DFT results

Within DFT-PBE, Ba$_2$HfS$_4$ [I4/mmm] is found to have a volume of 27.8 Å³/atom.

MnPd$_3$B$_2$C$_2$ [P$\bar{6}$m2] was studied in DFT (LDA), where its density of states N(E) averaged over approximately E$_F$ ± 0.2 eV equals 0.355 states/eV per atom, its spin polarisation of the electronic states near the Fermi level equals 9.14 % and its largest atomic spin magnetic moment equals 1.441 μ_B.